Task: estimate the r²SCAN+D4 result for Ba₂Ca₇Se₃Te₆ (Cm) (remark: doubtful: it includes the strain energy of another functional's geometry).
Answer: E_mix (ref. Ca₃SeTe₂ and Ba₃SeTe₂, both P3̄m1) 39.18 meV per atom